CaMgGe (#62), (001) face, 16.6 Å film by MS-B86bl → calculated VBM–CBM gap 0.20 eV
Mg4GaSn5 (#123) by r2SCAN+D3(BJ)-ATM → calculated VBM–CBM gap 0.00 eV
HfZrTiS4Se2 (#8) by HSE06+D3 → calculated VBM–CBM gap 0.98 eV
ScCo (#221), (110) face, 6.5 Å film by DFT (LDA) → calculated VBM–CBM gap 0.00 eV [observed: bulk ScCo (CsCl type, Pm-3m): band gap = 0 eV (a metal, no gap)]
Ag2AuGaF6 (#12), (010) face, 4.3 Å film by HISS → calculated VBM–CBM gap 4.20 eV
WMo4Si3 (#140), (101) face, 8.7 Å film by r2SCAN+SOC → calculated VBM–CBM gap 0.00 eV
TiPd2 (I4/mmm), (001) surface, 8.6 Å film by HISS → calculated VBM–CBM gap 0.00 eV
NiHfAs2 (#62), (001) face, 13.0 Å film by r2SCAN+rVV10 → calculated VBM–CBM gap 0.00 eV
Ti3Sb (I4/mcm), (100) surface, 10.4 Å film by DFT-r2SCAN → calculated VBM–CBM gap 0.00 eV [observed: bulk Ti3Sb (phase not stated): band gap = 0 eV (a metal, no gap)]
Mg3RuPd2Sn3 (#189), (10-10) face, 13.1 Å film by DFT-HSE06 → calculated VBM–CBM gap 0.00 eV
Na2CN2 (#12), (100) face, 9.5 Å film by sX-LDA → calculated VBM–CBM gap 2.87 eV
Cu2SnCl6 (#146), atomically thin sheet, 1 layer by HSE06+D3 → calculated VBM–CBM gap 2.52 eV